Calculated properties

[DFT-LDA] TaNbP2 (Pc) (remark: doubtful: it includes the strain energy of another functional's geometry): ΔE_mix vs. I41md NbP and I41md TaP = -1.519 meV atom⁻¹